DFT results

crystal; symmetry; system; theory; remark; formation energy [eV/atom]; measured
Pb2Sn2TeSSe2; P4/mmm; 1 + 1 superlattice; DFT (r2SCAN); -; -0.5; -
SnPbSi2CGe3; No. 25; periodic 1/1 multilayer; SCAN; -; 0.3; -
ordered In0.25Ga0.25Al0.5As0.25P0.5Sb0.25; No. 6; periodic 1/1 multilayer; PET-MAD-S 1.6 (machine-learned potential); -; -0.4; -
NbMoSe2S2; No. 6; periodic 2/2 multilayer; PBE+D3(BJ); -; -0.9; -
ordered Na0.5Li0.5BiTe2; No. 51; periodic 2/2 multilayer; PET-OMat-S (machine-learned potential); -; -0.5; -
ZrSnS3Te; No. 3; periodic 2/2 multilayer; DFT (PBEsol); -; -0.6; -
ordered Hf0.5Zr0.5VRe; No. 51; periodic 2/2 multilayer; BLYP; -; -0.4; -
ZnHg2STe2; No. 156; -; PET-MAD-S 1.6 (machine-learned potential); -; -0.3; -
B2PSb; No. 160; -; DFT (PBEsol); -; 0.1; -
ordered Al0.25In0.25Ga0.5Sb; No. 17; periodic 2/2 multilayer; PET-OMat-S (machine-learned potential); -; 0.0; -
Sc2InN3 (scandium indium nitride); No. 71; -; DFT-LDA; doubtful: it includes the strain energy of another functional's geometry; -1.5; -
TiGaAl2As4 (titanium gallium aluminum arsenide); No. 115; -; PET-OMat-S (machine-learned potential); -; -0.3; -
Co2Pt2CuNi; Pmn21; 2 + 2 superlattice; DFT (PBEsol); -; 0.0; -
arsenic sulfoiodide (AsSI); No. 62; -; rev-vdW-DF2; -; -0.4; -
HfMoN2; P-6m2; -; WC; doubtful: it includes the strain energy of another functional's geometry; -1.1; -
PrTaTe; P4/nmm; -; PET-OMat-S (machine-learned potential); -; -0.5; -
In2GaN3 (indium gallium nitride); No. 156; -; PET-OMAD-S+D3(BJ) (machine-learned potential); -; -0.2; -
CsTaSe3 (cesium tantalum selenide); No. 186; -; DFT (PBEsol); -; -1.0; -
ordered Mg0.5Zn0.5S0.5Se0.25Te0.25; No. 6; periodic 1/1 multilayer; DFT (PBE); -; -0.9; -
Cu-Sn compound Cu3Sn; No. 194; -; DFT (PBE); -; 0.0; Cu3Sn (phase not stated): formation enthalpy = -8 kcal/mol (298 K)
MoSTe; No. 160; -; r2SCAN+rVV10; -; -0.6; -
ordered Al0.5Ga0.5P0.25As0.5Sb0.25; No. 38; periodic 1/1 multilayer; DFT (PBE); -; -0.3; -
ordered Ta0.5Nb0.5Ga3; No. 67; periodic 2/2 multilayer; PET-OMat-S (machine-learned potential); -; -0.2; -
ordered AgGaSe0.5S0.5Te; No. 156; periodic 1/1 multilayer; DFT (PBE); doubtful: it includes the strain energy of another functional's geometry; -0.1; -
NaAgO (sodium silver oxide); No. 129; periodic 1/1 multilayer; DFT (PBEsol); -; -0.5; -
CsSnBrI2 perovskite; No. 123; -; PW91+SOC; doubtful: it includes the strain energy of another functional's geometry; -1.1; -
FeBr2; -; sheet; rev-vdW-DF2; -; -0.6; -
ordered Ba0.5Sr0.5Al4; No. 129; periodic 2/2 multilayer; DFT (PBEsol); -; -0.2; -
ordered TiPtGe0.5Si0.5; No. 115; -; PET-MAD-S 1.6+D3(BJ) (machine-learned potential); -; -1.0; -
ordered Hf0.5Zr1.5CN; No. 25; periodic 2/2 multilayer; MACE-MPA-0 (machine-learned potential); -; -1.4; -
SnSeTe; -; sheet; PET-OMat-S (machine-learned potential); doubtful: it includes the strain energy of another functional's geometry; -0.2; -
Pd2SiGe; P21/c; 2 + 2 superlattice; r2SCAN+rVV10; doubtful: it includes the strain energy of another functional's geometry; -0.5; -